Calculated properties

[DD-r2SCAN] hafnium zirconate (Pc, #7), point defect Rh_Hf, total magnetic moment 1 μB for q = -2 and 0 μB for q = -3, metastable configuration at q = -2 (remark: the host also self-traps holes; such values missed their lab check): vertical photoluminescence energy for hole capture at charge -3 = 2.93 eV, E_opt (vertical), hole photoionization to the valence band from charge -2 = 5.33 eV
[ωB97M(2) with measured sublimation enthalpies and rev-vdW-DF2's formation energy of the solid] reaction Co(EtCp)2(g) + Al(CH3)3(g) → CoAl(s) + 19/9 cyclo[C(CHCH3)CHCHCHCH](g) + 11/18 H2(g) + 20/9 CH4(g) (remark: the same calculation in ωB97M-V missed its lab check): ΔH_r at 298 K = 1.27 eV
[HSE06 hybrid DFT] alpha-quartz SiO2 (P3221), S on O's site next to interstitial H, charge 0, spin 1/2, about C1 symmetry, nucleus: Si with 3 O at 1.60 to 1.61 Å and 1 S at 2.09 Å, 2.64 Å from the atom with the most spin (remark: this charge is never the stable one; the isotropic part lacks core polarization): ²⁹Si HFC A_xx (principal value of smallest magnitude) = -9.97 MHz, median-magnitude eigenvalue of A(²⁹Si) = -10.1 MHz, ²⁹Si A-tensor eigenvalue of greatest magnitude = -14.3 MHz
[r2SCAN-D4/SMD//B3LYP-D4] wet-etch step in which aqueous HF2⁻ breaks the Ge-O bond of the SiGe cluster model GeH(SiH3)2-OH, extra explicit waters: 3, etchant: 1 M, mechanism: associative (remark: this method missed its lab check): G_rel of the reactant complex (RC) at 25 °C, with the infinitely separated reactants set to zero = 15.4 kJ mol⁻¹, ΔG(INT1, adduct) at 25 °C relative to separated reactants = 31.9 kJ mol⁻¹, TS2 free energy vs. free reactants (2 H transfers, 25 °C) = 34.8 kJ mol⁻¹, free energy of intermediate 2 (an adduct) with respect to the isolated reactants at 25 °C = 20.9 kJ mol⁻¹, product-complex free energy at 25 °C, referenced to the free reactants = 8.3 kJ mol⁻¹
[r2SCAN ΔSCF] Hf0.5Zr0.5O2 (orthorhombic) between TiN(111) contacts, N atom (bonded to 2 Ti at 2.10 to 2.16 Å and 3 Zr at 2.16 to 2.26 Å; 2.4 Å from the defect's centre; 1.3 Å outside the electrode's outer plane that the polarization points towards) at a Ti vacancy (in the electrode's outer plane that the polarization points towards) in a stack (remark: atoms' shifts narrowly missed their lab check; one small model of the interface; atoms move off their sites; the stack's own moments are left out): N 1s CEBE (zero at E_F, scale calibrated to one measured line) = 396.96 eV, ΔBE of N 1s (reference: mean line inside the electrode, defect absent) = -0.11 eV
[DFT-LDA] wurtzite GaN with 16.7% Be and 16.7% Zr on the cation sublattice, cell relaxed to zero stress, single Ga32Be8Zr8N48 SQS, all units switched together via the layered hexagonal phase (remark: the same calculation in r2SCAN+rVV10 missed its lab check; real films switch at far lower fields): intrinsic switching field from the maximum slope of the energy path, forward = 25.3 MV/cm, intrinsic E_c from the steepest slope of the path (backward) = 24.5 MV/cm
[HSE06 hybrid DFT] Si3N4/GaN(1-100) interface with a nearby nitrogen vacancy, in a-Si3N4, 2.5 Å from interface 2, site bonded to 3 Si, E_F at the GaN VBM, referenced to molecular N2 (remark: one site in one model; not checked against measurements): formation energy for a defect charge of +2 = -1.34 eV, formation energy for a defect charge of +1 = -0.59 eV, formation energy for a defect charge of 0 = 2.50 eV, formation energy for a defect charge of -1 = 6.26 eV
[HSE06 hybrid DFT] BN (F-43m), C on B's site next to a vacancy of N, charge +1, spin 1/2, about C3v symmetry, nucleus: B with 4 N at 1.55 to 1.59 Å, 2.54 Å from the atom with the most spin, mean of 6 alike (remark: in a test radical the isotropic part was over 25% off the all-electron value): boron-11 hyperfine tensor eigenvalue closest to zero = 0.27 MHz, ¹¹B principal hyperfine component A_2 (intermediate in magnitude) = 0.56 MHz, ¹¹B hyperfine tensor eigenvalue of largest magnitude = 3.62 MHz, core-polarization contribution to the ¹¹B isotropic hyperfine coupling constant = -0.21 MHz
[binary-encounter-Bethe (BEB) theory on G0W0 levels//ωB97X-D3(BJ)] gaseous Mg(EtCp)(NH2), name: amido(ethylcyclopentadienyl)magnesium (remark: not checked against measurements): total electron-impact ionization cross section at 70 eV = 23.5 Å², total electron-impact ionization cross section at 100 eV = 22.6 Å², total electron-impact ionization cross section at 200 eV = 17.6 Å², total electron-impact ionization cross section at 500 eV = 10.2 Å², total electron-impact ionization cross section at 1000 eV = 6.13 Å²
[HSE06 hybrid DFT] wurtzite BeO (P63mc), interstitial W, in the lowest form on its migration path (remark: a rival form or path lies close; not checked against measurements): ΔV_rel (q = +2, E_F = E_V) = 22.2 Å3, charge-state +2 relaxation volume, Fermi level pinned to the conduction band edge = 38.2 Å3
[rev-vdW-DF2] H atom transfer from adsorbed CH2OH to the Al-terminated Ni2Al3(10-11) surface, leaving CHOH* (remark: this method missed its lab check): intrinsic activation energy of the surface step, from the adsorbed reactant = 1.63 eV
[PBEsol on r2SCAN geometries] vanadium mononitride (P-6m2, #187), Ni_i migration (remark: not checked against measurements): migration energy along [001] = 3.12 eV, migration barrier in all three dimensions = 3.12 eV, formation energy of the highest transition state for Ni migration, referenced to bulk Ni = 10.52 eV
[ωB97M-V//r2SCAN+rVV10] WF6 adsorbed on hydroxylated monoclinic ZrO2(-111), with 2.3 terminal OH, 2.3 bridging OH and 2.3 H2O per nm², coverage 0.75 per nm², intact (remark: not checked against measurements; partly dissociated, with a bond stretched by over 18%; a bond of the surface opens): adsorption energy (negative if bound) = -2.83 eV
[r2SCAN-D4//ωB97X-D3(BJ)] protolytic elimination of CH4 from W(CH3)4(OH)2 + H2O to form W(CH3)3(OH)3 in the gas phase (remark: the same calculation in ωB97M-V missed its lab check on activation energies): ΔH‡(298 K) relative to separated reactants on the singlet surface = 40.0 kJ mol⁻¹
[HSE06 (partly with r2SCAN force constants) + T-matrix and Boltzmann transport] 4H-carborundum (P63mc, #186), point defect La_C, 4H stacking, hexagonal C position, Q = +3, La relaxed off-centre, free-carrier scattering not included, N_def = 1·10²⁰ cm⁻³, orientation-averaged (remark: the same calculation in r2SCAN missed its lab check on dopants that give free carriers; the defect's scattering is probably a little low; from a small supercell, whose images affect the defect strongly): κ_lat at 300 K with the defect modeled as a pure force-constant perturbation = 161 W/mK
[r2SCAN-D4/SMD//B3LYP-D4 with no outer waters] aqueous 1:1 reaction between [WO2(C3H2O4)(OH)2]²⁻ and neutral C3H4O4 yielding [WO2(C3H2O4)2]²⁻ with loss of 2 H2O, ligand, in any protonation state: malonate (remark: not checked against measurements, and ωB97M-V/SMD's mean absolute error on binding constants is 9.3 log units): logarithmic equilibrium constant log K at 25 °C = 6.3